We ran optB86b-vdW on a 5-layer stack of WSe2 in AbA BaB AcA CaC AcA stacking (bottom-up stacking notation, uppercase anions) (remark: not checked against measurements) and found that its perpendicular separation of neighbouring atomic planes across the gap between layers 1 and 2 from the bottom is 3.188 Å, its perpendicular separation of neighbouring atomic planes across the gap between layers 2 and 3 from the bottom is 3.199 Å, its perpendicular separation of neighbouring atomic planes across the gap between layers 3 and 4 from the bottom is 3.189 Å and its perpendicular separation of neighbouring atomic planes across the gap between layers 4 and 5 from the bottom is 3.189 Å.

When 5L-MoS2 in the AbA/BcB/AbA/CaC/AbA stacking configuration (bottom-up stacking notation, uppercase anions) is calculated with DFT (LDA) (remark: not checked against measurements), the perpendicular separation of neighbouring atomic planes across the gap between layers 1 and 2 from the bottom is 2.889 Å, the perpendicular separation of neighbouring atomic planes across the gap between layers 2 and 3 from the bottom is 2.898 Å, the perpendicular separation of neighbouring atomic planes across the gap between layers 3 and 4 from the bottom is 2.900 Å and the perpendicular separation of neighbouring atomic planes across the gap between layers 4 and 5 from the bottom is 2.891 Å.

When a 5-layer stack of WS2 in AbA CaC BcB CaC AcA stacking (bottom-up stacking notation, uppercase anions) is calculated with rev-vdW-DF2 (remark: not checked against measurements), the perpendicular separation of neighbouring atomic planes across the gap between layers 1 and 2 from the bottom is 3.051 Å, the perpendicular separation of neighbouring atomic planes across the gap between layers 2 and 3 from the bottom is 3.050 Å, the perpendicular separation of neighbouring atomic planes across the gap between layers 3 and 4 from the bottom is 3.050 Å and the perpendicular separation of neighbouring atomic planes across the gap between layers 4 and 5 from the bottom is 3.056 Å.

When a stack of MoSe2, WSe2 and WSe2 (bottom to top) in AbA CaC BcB stacking (sites lettered from the bottom, anions in capitals, strained to a common lattice) is calculated with rev-vdW-DF2 (remark: not checked against measurements), the perpendicular separation of neighbouring atomic planes across the gap between layers 1 and 2 from the bottom is 3.164 Å and the perpendicular separation of neighbouring atomic planes across the gap between layers 2 and 3 from the bottom is 3.184 Å.

We ran rev-vdW-DF2 on a 5-layer stack of BN in Ab Bc Ca Ab Ba stacking (bottom-up stacking notation, uppercase anions) (remark: not checked against measurements) and found that its perpendicular separation of neighbouring atomic planes across the gap between layers 1 and 2 from the bottom is 3.272 Å, its perpendicular separation of neighbouring atomic planes across the gap between layers 2 and 3 from the bottom is 3.261 Å, its perpendicular separation of neighbouring atomic planes across the gap between layers 3 and 4 from the bottom is 3.262 Å and its perpendicular separation of neighbouring atomic planes across the gap between layers 4 and 5 from the bottom is 3.289 Å.

We ran r2SCAN+rVV10 on a 4-layer stack of InSe in AbbA BccB CbbC BaaB stacking (bottom-up stacking notation, uppercase anions) and found that its perpendicular separation of neighbouring atomic planes across the gap between layers 1 and 2 from the bottom is 3.120 Å, its perpendicular separation of neighbouring atomic planes across the gap between layers 2 and 3 from the bottom is 3.161 Å and its perpendicular separation of neighbouring atomic planes across the gap between layers 3 and 4 from the bottom is 3.120 Å.

When a stack of MoS2, WS2 and WS2 (bottom to top) in AbA CaC BcB stacking (atomic planes listed from the bottom, A/B/C for anions, layers strained to share one in-plane unit cell) is calculated with optB86b-vdW (remark: not checked against measurements), the perpendicular separation of neighbouring atomic planes across the gap between layers 1 and 2 from the bottom is 3.051 Å and the perpendicular separation of neighbouring atomic planes across the gap between layers 2 and 3 from the bottom is 3.070 Å.